Computed values

DFT (r2SCAN) run on Σ5 (310)[001] symmetric tilt grain boundary in rock-salt MgO finished: shortest Mg-Mg distance = 2.87 Å, shortest Mg–O separation = 1.97 Å, shortest O-O distance = 2.89 Å